According to HSEsol, a two-dimensional crystal of ordered Mo0.5W0.5S2 has an ionization energy of 6.31 eV.

According to DFT-r2SCAN, a two-dimensional crystal of ordered MoS0.5Se1.5 (remark: doubtful) has an ionization energy of 5.85 eV.

At the DFT-PBEsol level, a two-dimensional crystal of GeSSe (in-plane εxx = εyy = +1.5%) (remark: doubtful) shows an ionization energy of 6.14 eV.

At the MS2 level, a two-dimensional crystal of As (arsenic) (remark: doubtful: it relaxed to a cell whose proportions differ from the given one's by over 8%) shows an ionization energy of 4.78 eV.

At the DFT (LDA) level, a two-dimensional crystal of Hf3Se5Te (+1.6% uniaxial strain along the shortest lattice vector) shows an ionization energy of 5.55 eV.

At the revTPSS level, a two-dimensional crystal of ordered W0.5Mo0.5O3 (in-plane εxx = εyy = +0.75%) (remark: doubtful) shows an ionization energy of 8.23 eV.

According to WC, a two-dimensional crystal of BiSbSeTe2 (in-plane εxx = εyy = +1.5%) (remark: doubtful) has an ionization energy of 5.15 eV.

At the HSE06@PBE level, a sheet of BiSbTe3 (+3% biaxial strain in its plane) shows an ionization energy of 5.48 eV.

At the BLYP level, a two-dimensional crystal of ordered InTe0.25Se0.25S0.5 (remark: doubtful) shows an ionization energy of 5.88 eV.

At the PBE+D3(BJ) level, a two-dimensional crystal of Bi2Te3 (bismuth(III) telluride) shows an ionization energy of 4.58 eV.

According to DFT-PBE, a two-dimensional crystal of ordered Zr0.5Ti0.5Se2 (in-plane εxx = εyy = +1.6%) has an ionization energy of 5.43 eV.

At the PBE+D3 level, a two-dimensional crystal of GeC (germanium carbide) (εxx = +1.6%, other strain components zero, x ∥ shortest lattice vector) shows an ionization energy of 4.47 eV.

At the DFT-HSE06 level, a two-dimensional crystal of PbO (lead monoxide) shows an ionization energy of 5.38 eV.

According to DFT-PBE, a two-dimensional crystal of ordered Hf0.75Ti0.25S0.25Se1.75 has an ionization energy of 5.46 eV.

At the DFT-PBEsol level, a sheet of Ga2TeSe (remark: doubtful) shows an ionization energy of 5.40 eV.

At the DFT-PBEsol level, a sheet of Bi2Se3 shows an ionization energy of 5.91 eV.